Zr on Y's site in Rb2TbYO4 (P-3m1) was studied in r²SCAN with HSE06 band edges (remark: further charges may be stable), where its unpaired electrons (charge +1) equals 0.00 and its unpaired electrons (charge 0) equals 1.

Interstitial copper diffusion in rhombohedral lithium tantalate (q=+2, unpaired electrons: 1) was studied in RPA+ on HSE06's orbitals (remark: this method missed its lab check), where its migration barrier (within the (0 0 1) plane) equals 1.24 eV.

Within r²SCAN with HSE06 band edges, a vanadium-for-lithium substitution in Li4WO5 (P-1) (site 2i at 0.07 0.19 0.7, in the growth that favours it most) (remark: further charges may be stable) is found to have a formation energy with Fermi level at valence band top (charge +4) of -11.11 eV, a formation energy with Fermi level at valence band top (charge +3) of -8.97 eV, a formation energy with Fermi level at valence band top (charge +2) of -6.47 eV, a formation energy with Fermi level at valence band top (charge +1) of -3.08 eV, a formation energy with Fermi level at valence band top (charge 0) of 1.02 eV and a formation energy with Fermi level at valence band top (charge -1) of 5.08 eV.

The (001) surface of MgSnF4 (P-1) (ending in Sn over 2 F, from the bulk band edges) was studied in hybrid DFT (HSE06), where its electron affinity equals 1.77 eV.

The (001) face of GdO2 (C2/m) (top layer O, then Gd) was studied in DFT (r2SCAN), where its tensile surface stress averaged over directions equals 3.5 N/m.

Within DFT (r2SCAN), the (10-11) surface of Mg3Rh4Sb (R-3m) (ending in Mg over Rh, Mg, Rh and Sb) is found to have a work function of 3.75 eV.

Within DFT (r2SCAN), the (10-12) face of BiRu2O6 (P-31m) (top layer O, then Ru, from the bulk band edges) is found to have an ionization energy of 5.89 eV.

Within r²SCAN with HSE06 band edges, the point defect C_O in benitoite-type KMgP3O9 (site 12l at 0.07 0.41 0.12, in the growth that favours it most) is found to have a formation energy with Fermi level at valence band top (charge -2) of 12.32 eV.

The (11-20) surface of Cu3TaTe3Se (R3m) (ending in Te over half a plane of Cu and CuTaTeSe) was studied in r²SCAN+rVV10, where its tensile surface stress averaged over directions equals 0.2 N/m.

The (001) face of gillespite II (BaFeSi4O10) (top layer Ba, then 2 O, from the bulk band edges) was studied in r²SCAN+U, where its ionization energy equals 3.32 eV.

The point defect As_Te in Ba3Te2O9 (P63/mmc) was studied in r²SCAN with HSE06 band edges, where its transition level above valence band (0/-1) equals 1.55 eV and its transition level below conduction band (0/-1) equals 2.95 eV.

Within r²SCAN+rVV10, a neutral Zn vacancy in CdZnSe2 (P-4m2) (Zn-rich) is found to have a unrelaxed formation energy of 3.96 eV and a change of net moment of 0.0 μB.